Computed values

MgBe3(CO3)4 (C2) by HSE06 => computed band gap 8.05 eV